Calculated properties

Formula  Case  Method  Remark  Result
bilayer of PtSSe (S-Pt-Se from the bottom) on GaS midway between AbbA BaC and AbbA CbA stacking  bottom-up stacking notation, uppercase anions, strained into a commensurate 1×1 cell  HSE06-D3(BJ) on r²SCAN+rVV10 geometries  not checked against measurements  electrostatic potential step Δφ across the slab (vacuum above minus below) 673.7 mV
a bilayer of GaSe-type Ga2SSe (S-Ga-Ga-Se from the bottom) on GaS midway between AbbA BccB and AbbA CaaC stacking  sites lettered from the bottom, anions in capitals, strained to a common lattice  HSE06-D3(BJ) on r²SCAN+rVV10 geometries  not checked against measurements  electrostatic potential step Δφ across the slab (vacuum above minus below) 211.9 mV
a bilayer of PtSSe (S-Pt-Se from the bottom) on PtSe2 in AbC BaC stacking  sites lettered from the bottom, anions in capitals, strained to a common lattice  optB86b-vdW  not checked against measurements  electrostatic potential step Δφ across the slab (vacuum above minus below) 362.2 mV; rigid-layer shear mode frequency 19.8 cm⁻¹; rigid-layer compressional mode frequency 29.2 cm⁻¹
bilayer of H-MoSTe (Te-Mo-S from the bottom) on MoSe2 in AbA AbA stacking  bottom-up stacking notation, uppercase anions, strained into a commensurate 1×1 cell  HSE06-D3(BJ) on r²SCAN+rVV10 geometries  not checked against measurements  electrostatic potential step Δφ across the slab (vacuum above minus below) -1532.0 mV
bilayer of SnSSe (S-Sn-Se from the bottom) on GaSe midway between AbbA BcA and AbbA CaB stacking  bottom-up stacking notation, uppercase anions, strained into a commensurate 1×1 cell  optB86b-vdW  not checked against measurements  electrostatic potential step Δφ across the slab (vacuum above minus below) 211.4 mV
bilayer of GaSe-type Ga2SSe (S-Ga-Ga-Se from the bottom) on SnS2 in AbC CaaC stacking  bottom-up stacking notation, uppercase anions, strained into a commensurate 1×1 cell  rev-vdW-DF2  not checked against measurements  electrostatic potential step Δφ across the slab (vacuum above minus below) 289.3 mV
a bilayer of BiTeI (Te-Bi-I from the bottom) midway between AbC AbC and AbC BcA stacking  sites lettered from the bottom, anions in capitals  HSE06-D3(BJ) on r²SCAN+rVV10 geometries  not checked against measurements  electrostatic potential step Δφ across the slab (vacuum above minus below) -899.4 mV